Calculated properties

Crystal	System	Theory	Remark	Result
a-TiO2 (4.1 OH/nm²) bearing O-MoOCl3* from O-H* + MoOCl4 → O-MoOCl3* + HCl	reaction MoOCl3* + H2 → MoHCl3(OH)*, lateral cell area: 1.46 nm²	HSE06-D3(BJ)//r2SCAN+rVV10	not checked against measurements; one patch of a glass that a learned potential made	reaction barrier from the adsorbed state 1.84 eV; TS energy relative to separated reactants 1.76 eV; reaction energy from the separated reactants to the adsorbed products 0.48 eV
bare Mo(110)	reaction C9H13O3Si* + H2 → SiPh(OMe)3 + H* at a full inhibitor layer of trimethoxy(phenyl)silane (bound by SiPh(OMe)3 → SiC9H13O3* + ½ H2; 1.3 per nm²), 1.54 nm² cell	RPBE//r2SCAN+rVV10	r2SCAN+rVV10 missed its lab check on layers' densities and losses	reaction energy from the separated reactants to the adsorbed products -0.78 eV; ΔE_rxn (separated reactants → separated products) -0.37 eV; energy of desorption of the volatile product 0.42 eV